First-principles data

We ran DFT-HSE06 on Mg3HgZn2S6 in Cm and found that its calculated E_gap is 2.94 eV.